DFT results

| Crystal | Space group | Case | Functional | Remark | Result | expt. |
|---|---|---|---|---|---|---|
| kieserite-type MgH₂SeO₅ | - | - | PBEsol | - | formation energy from the elements -1.39 eV/atom | MgH2SeO5 (phase not stated): formation enthalpy = -1298.2 kJ/mol (powder, 298.15 K, solution calorimetry) |
| Dy₂NiAs₂ (dysprosium nickel arsenide) | P6₃/mmc, no. 194 | - | PBE | - | atomic volume 20.7 A^3/atom | - |
| BiCoS3 | P4mm | +1% uniaxial strain along [001] | PET-OMat-S (machine-learned potential) | doubtful: it relaxed to a cell whose proportions differ from the given one's by over 8% | atomic volume 20.5 A^3/atom | - |
| Ga₂PSb | P-4m2, no. 115 | fixed In₂PSb cell | PBE0 | doubtful: the run may have ended in a false, metastable or unconverged electronic or spin state | calculated band gap 0.00 eV | - |
| Cs₄F₂ICl | P4/mbm, no. 127 | - | PBEsol | - | atomic volume 35.5 A^3/atom | - |
| GaN (gallium nitride) | P-6m2, no. 187 | - | GFN1-xTB (tight binding) | - | ΔE relative to the WZ phase 588.6 meV atom⁻¹ | - |
| HfTiO4 | Pmn21 | - | vdW-DF2 | - | calculated band gap 3.42 eV | HfTiO4 (orthorhombic, Pbcn): optical gap = 3.42 eV (film, annealed, indirect allowed transition, XPS Hf:Ti 0.38:0.62, optical absorption) |
| Mg₂SnGeO₆ | R3, no. 146 | - | SevenNet-0 (machine-learned potential) | without LO-TO splitting | highest Γ-point phonon frequency 628 1/cm | - |
| ZnSnN₂ (zinc tin nitride) | P-6m2, no. 187 | - | PBE+D3(BJ) | - | atomic volume 14.9 A^3/atom | - |
| Fe₅CdO₈ (iron cadmium oxide) | F-43m, no. 216 | at a pressure of 6 GPa | LAK | - | density of electronic states g(E) within roughly 0.4 eV on either side of the Fermi level 0.318 states/eV per atom; spin polarization near the Fermi level -50.34 %; max. atomic spin moment ms 4.003 Bohr magnetons | - |
| CdI2-type PdTe₂ | - | +2% equibiaxial strain in (0001) | PBE | - | lattice constant a 4.171 Å; lattice constant c 5.090 Å; mass density 7.832 g/cc; average nearest-neighbour interatomic distance 2.748 Å; minimum distance from Pd to its nearest neighbors 2.748 Å; longest Pd–neighbour distance in the first coordination sphere 2.748 Å | unstrained PdTe2 (CdI2 type, P-3m1): density = 8.29 g/cm³ (polycrystal); unstrained PdTe2 (merenskyite, P-3m1): a = 4.037, c = 5.132 Å |
| cubic BaTiO3 | Pm-3m | - | GW (G₀W₀@PBE) | - | calculated band gap 3.05 eV | band gap = 3.41 eV (thermal gap from high-temperature equilibrium conductivity (above 600 C), conductivity minimum vs PO2) |
| Ge₅Se₄Te | C2/m, no. 12 | - | LDA | - | atomic volume 22.5 A^3/atom | - |
| TaNbMoSi₆ (tantalum niobium molybdenum silicide) | P2, no. 3 | uniaxial [001] strain of +2% | PBEsol | - | lattice constant a 4.711 Å; lattice parameter b 6.505 Å; lattice constant c 4.828 Å; mass density 6.993 g/cc; average nearest-neighbour interatomic distance 2.547 Å; minimum distance from Si to its nearest neighbors 2.529 Å | - |
| Al₄SbPAs₂ | Pm, no. 6 | -3% equibiaxial strain in (001) | PBEsol | - | longest Sb–neighbour distance in the first coordination sphere 2.603 Å; (001) out-of-plane strain 1.732 % | - |
| TiSiO₄ | C222₁, no. 20 | - | SevenNet-0 (machine-learned potential) | - | atomic volume 19.5 A^3/atom | - |